With DD-PBE0, we obtain for Cs3KAg2Sb2 (Pm) a calculated electronic band gap of 1.87 eV.
With HSE06 hybrid DFT, we obtain for a neutral missing S atom (4-fold site) in Sc3S4 (I4/mmm) (35-atom simulation cell) an average DOS within approximately ±0.4 eV of the Fermi level of 0.312 states/eV per atom.
With DFT-LDA, we obtain for a neutral Ba vacancy (9-fold site) in Ba3Mg2Cu2Sb4 (P-3m1) (44-atom cell, from the pure elements) (remark: doubtful: it includes the strain energy of another functional's geometry) an energy of formation of 4.60 eV.
With HSE06 hybrid DFT, we obtain for the Ru3Pt2Ag(010) surface (Cm) (8.1-Å-thick slab) a calculated electronic band gap of 0.00 eV.
With r2SCAN meta-GGA, we obtain for the NiSi(110) surface (P4/mmm) (9.2-Å-thick slab) an average DOS within approximately ±0.2 eV of the Fermi level of 0.475 states/eV per atom.
Calculations on an Ag-on-Mg substitution in MgAl2O4 (Cmcm) (substituted fraction x = 1/10) with DFT (PBEsol) yield a total magnetization of the cell of 1 Bohr magnetons and a largest atomic spin magnetic moment of 0.420 Bohr magnetons.
Calculations on the Co6Cu(001) surface (C2/m) (22.0-Å-thick slab) with MEAM (force field) yield a γ_surf of 2.12 J/m2.
With DFT (PBEsol), we obtain for CaPd2In7 (I4/mmm) a lowest zone-centre optic mode frequency (negative when imaginary) of 49.16 cm^-1.